First-principles data

formula & case & theory & remark & result \\
\hline
Pt lattice diffusion in face-centred cubic Ir & - & RPBE & the same calculation in r2SCAN missed its lab check & energy of the substitutional Pt above the most stable state of Pt there 0.00 eV; energy of the pair of substitutional Pt and a vacancy on Ir sites above the most stable state of Pt there 1.42 eV \\
diffusion of Pt along the coincidence interface between Cu(111) and N-terminated TiN(111) & near-coincidence 4:3 cell, rotated through 30°, TiN layer under -2.4% and -2.4% in-plane strain & RPBE & the same calculation in r2SCAN missed its lab check; an idealized interface & energy of the substitutional Pt above the most stable state of Pt there 0.00 eV; energy of the pair of substitutional Pt and a vacancy on Cu sites above the most stable state of Pt there 0.14 eV \\